DFT results

| formula | symmetry | case | theory | remark | result |
|---|---|---|---|---|---|
| monoclinic HfO2 | - | (Nb(Hf)–Y(Hf)) defect complex, charge +1, spin 1/2, about C1 symmetry, nucleus: Hf with 7 O at 2.03 to 2.29 Å, 2.14 Å from the atom with the most spin | DD-PBE0 on HSE06 geometries | - | net spin on the atom (in its Voronoi cell) -0.014 electrons |
| single Nb atom adsorbed on monolayer 1T-SnS2 | - | - | rev-vdW-DF2 | the same calculation in r2SCAN+rVV10 missed its lab check on metal adatoms | adsorption energy from the free atom (negative if bound) -6.725 eV |
| first intermediate of hydrolysis of the Si-O bond of the SiO2 cluster model Si(OH)F2-OSiH3 in water | - | 2 further explicit waters, in pure water, associative path; at this point: adduct | ωB97M-V/SMD//B3LYP-D4 | - | Si-O Wiberg bond order (bond to the leaving group) 0.69; intrinsic atomic orbital charge on the central Si 1.96 e; intrinsic atomic orbital charge on the leaving O -1.02 e |
| Re-for-W substitution in amorphous W4N | - | mean of the per-site values | PBEsol on r²SCAN geometries | not checked against measurements; a learned potential made the glass; sites were chosen for an easy hop of the host's atom | barrier to hop into a neighbouring W vacancy 0.84 eV |
| reaction AlH2(Cp)* → AlH(Cp)* + H* on Al-terminated Ni2Al3(10-11) | - | - | RPBE//rev-vdW-DF2 | this method puts whole depositions too far uphill; an adsorbate's ring lies on the surface, and has nearly left its metal | reaction energy (each species adsorbed separately) -0.33 eV |
| gallium nitride (GaN) | - | point defect Mo(i), charge +2, spin 1, about Cs symmetry, nucleus: Ga with 4 N at 1.93 to 1.96 Å, 3.88 Å from the atom with the most spin | HSE | the isotropic part lacks core polarization | principal ⁶⁹Ga hyperfine value (smallest in size) 27.0 MHz; principal ⁶⁹Ga hyperfine value (middle in size) 28.4 MHz; principal ⁶⁹Ga hyperfine value (largest in size) 34.3 MHz |
| hydrogen-covered germanium (001) 2×1 surface | - | reaction CH3(g) + H* → CH4(g) (abstraction by a radical) at a surface Sn atom next to Ge, in-plane supercell area 2.56 nm² | r²SCAN+rVV10 | - | zero-point correction to the reaction energy (from the separated reactants to the separated products) 0.23 eV |
| indium aluminum phosphide (InAlP2) | #115 | point defect Pt(i) | HSE | a lower state may be missing; spin-orbit coupling matters here, and is left out; less sure for a partly filled d or f shell; this method missed its lab check | transition level above valence band (+1/0) 0.47 eV; transition level below conduction band (+1/0) 1.79 eV |
| ligand redistribution MoBr4(g) + Al(CH3)3(g) → Mo(CH3)Br3(g) + Al(CH3)2Br(g) | - | - | PBE0-D3(BJ)//ωB97X-D3(BJ) | not checked against measurements | reaction enthalpy at 298 K -49.1 kJ/mol |
| elementary step SiH3Cl* → SiH2Cl* + H* on TaSi2(10-12) (Si termination) with N(CH3)2 pre-adsorbed at 3.9 per nm² | - | slab cell with a surface area of 1.53 nm² | RPBE//rev-vdW-DF2 | the saddle has no imaginary mode on a rigid slab; the layer rearranges into a higher form than its reference, and a lower one may exist; any barrier to entering the layer is left out | energy of the transition state relative to the gas-phase reactant 0.83 eV |
| AbbA CbbC-stacked GaSe-type Ga2SeTe bilayer, upper layer Te-Ga-Ga-Se and lower layer Se-Ga-Ga-Te from the bottom | - | stacking written from the bottom layer up, anion sites capitalized | r²SCAN+rVV10 | not checked against measurements | energy relative to AbbA BaaB stacking 10.09 meV per unit cell; interlayer spacing between the facing atomic planes 3.621 Å; interlayer shear mode of rigid layers 11.2 cm-1; interlayer breathing mode of rigid layers 21.3 cm-1 |
| Al silicate Al-O scission by HF with H3O⁺ (aqueous, cluster model Al(OH)2(H2O)-OSi(OH)3) | - | microsolvated by 3 additional H2O, c(preassociated etchant) = 1 mol/L, entering ligand first adds to the metal center | ωB97M-V/SMD//B3LYP-D4 | this method missed its lab check; the metal has fewer neighbors than in many solids, so may react far more easily than its film; the metal may hold too few waters; ωB97M-V's barriers on metals are below measured ones; forms with a further bridge, which can be much lower, were left out | Gibbs energy barrier at 25 °C (largest rise from the reactants or any minimum reached first) 66.2 kJ/mol; log10 of the Eyring rate per bond in s⁻¹ (25 °C, 1 mol/L of preassociated etchant) 1.2 |